1. W(110) (bare) against a-Si3N4 terminated by NH2 at 4.3 per nm² and NH at 4.3 per nm², initial uptake of (cyclopentadienyl)trimethoxohafnium after the inhibitor acetylacetone (enol) (100 Pa; a full layer wherever it stays), p_precursor = 10 Pa: transition-state theory on optB88-vdW//r2SCAN+rVV10 (no better than guessing on published processes) (remark: r2SCAN+rVV10 missed its lab check on sticking probabilities; first steps on ideal surfaces, not a film's selectivity; one patch of a glass that a learned potential made; the limits are for a further step that takes 1 s or no time; the slab has a lower form; this approach missed its lab check on selectivity; uptake on W(110) is rough) lower bound on log10(r_uptake on W(110) / r_uptake on Si3N4) at 150 °C 31.0, lower bound on log10(r_uptake on W(110) / r_uptake on Si3N4) at 250 °C 24.7, lower bound on log10(r_uptake on W(110) / r_uptake on Si3N4) at 350 °C 20.4, upper estimate of log10 of the uptake rate on W(110) relative to Si3N4 at 150 °C 33.2, upper estimate of log10 of the uptake rate on W(110) relative to Si3N4 at 250 °C 26.4, upper estimate of log10 of the uptake rate on W(110) relative to Si3N4 at 350 °C 21.9